First-principles data

WC run on HfNbZn2 [Fm-3m] (remark: without LO-TO splitting) finished: ω_max(Γ) = 209 cm^-1
PBEsol run on PtSe [P42/mmc] (remark: without LO-TO splitting) finished: ω_max(Γ) = 284 cm^-1
r2SCAN run on Fe3InAl2 [P4/mmm] (remark: doubtful; without LO-TO splitting) finished: ω_max(Γ) = 396 cm^-1
PET-MAD-S 1.6 (machine-learned potential) run on KBrF2 [P63/mmc] (remark: without LO-TO splitting) finished: ω_max(Γ) = 490 cm^-1